DFT results

| Formula | Space group | System | measured | Functional | Result |
|---|---|---|---|---|---|
| B27 titanium monosilicide (001) surface | - | 9.9 Å film | - | DFT (PBEsol) | mean NN distance 2.449 Å; film thickness t from the outermost nuclear positions 9.116 Å; minimum interatomic distance 2.367 Å |
| antiperovskite tetrairon nitride | - | - | saturation moment per atom = 1.78 μB | DFT (PBE) | net magnetization 2.0 μ_B/atom |
| Cd2SnF6 (100) surface | I4/mmm | 5.9 Å film | - | optB88-vdW | VBM depth below vacuum 6.1 eV |
| zinc-blende Si0.5Sn0.5 | - | - | - | r2SCAN meta-GGA | bulk modulus B_0 64 GPa |
| VTaNbC3 | Imm2 | (010) surface, 6.6 Å film | - | PET-OMat-S (machine-learned potential) | E_surf 1.2 J m⁻² |
| IrTiSi2 | Pmn21 | - | - | PET-OMat-S (machine-learned potential) | lowest optical-branch frequency at the BZ center (negative for an imaginary mode) 35.61 cm⁻¹ |
| GaAl2As3 | Imm2 | (010) surface, 12.1 Å film | - | PBE+D4 | E_surf 1.0 J m⁻² |
| β-NaFeO2-type zinc germanium nitride | - | - | - | PET-MAD-S 1.6 (machine-learned potential) | E_f -0.4 eV/atom |